Computed values

crystal & symmetry & case & expt. & theory & remark & result \\
\hline
Al2SiO5 & Pnnm, no. 58 & -0.75% isotropic strain within the (001) plane & unstrained Al2SiO5 (andalusite, Pnnm): band gap 9.2 eV (300 K, normal-incidence specular reflectance) & GGA-PBE & - & calculated smallest direct gap 4.858 eV \\
NbWO5 & I4mm, no. 107 & pressure: 2 GPa & - & GGA-PBE & - & lattice constant a 5.263 Å; lattice constant c 9.285 Å; density 4.607 g/cm³; mean distance to the nearest neighbour 1.873 Å; shortest distance from Nb to its first shell of neighbours 1.908 Å; longest distance from Nb to its first shell of neighbours 1.944 Å \\
rutile-type tellurium dioxide & - & - & TeO2 (P41212): formation enthalpy -1.115 eV/atom (298 K) & MS2 & doubtful: it includes the strain energy of another functional's geometry & energy of formation -0.9 eV per atom \\
yttrium bismuthide & Fm-3m, no. 225 & with the lattice vectors of YSb & - & optB86b-vdW & - & elastic constant C44 19.30 GPa; Poisson's ratio (Hill average) 0.287; longitudinal speed of sound in a polycrystal 3.785 km/s; transverse speed of sound in a polycrystal 2.068 km/s; elastic Debye temperature 222.9 K \\
ordered Sn0.25Ge0.75Se & Pm, no. 6 & -1.5% isotropic strain within the (001) plane & - & rev-vdW-DF2 & doubtful: the gap is so narrow that the bands may be inverted & hole mass (harmonic mean over directions) 0.307 m_e \\
alpha-cristobalite silica & - & under uniaxial strain of +2% in the [001] direction & unstrained SiO2 (α-cristobalite, P41212): a = 4.973, c = 6.926 Å & GGA-PBEsol & doubtful & lattice constant a 5.063 Å; lattice constant c 7.178 Å \\
ReTe2 & P-3m1 & - & - & PET-OMat-S (machine-learned potential) & doubtful: it includes the strain energy of another functional's geometry & energy relative to the trigonal prismatic (2H) structure 106.3 meV/atom \\
Ta6AsP5 & P-62m, no. 189 & under uniaxial strain of +1% in the [0001] direction & - & GGA-PBEsol & - & lattice constant a 5.650 Å; lattice constant c 6.813 Å; density 11.60 g/cm³; mean distance to the nearest neighbour 2.519 Å; shortest distance from P to its first shell of neighbours 2.507 Å; longest distance from P to its first shell of neighbours 2.541 Å \\